DFT results

formula; system; method; remark; lowest segregation energy, referenced to a substitutional site in bulk Mo (negative values favour segregation) [eV]
Cr at the Σ17 (530)[001] symmetric tilt grain boundary in bcc Mo; one solute atom per 0.87 nm²; r2SCAN meta-GGA; this method missed its lab check; -0.42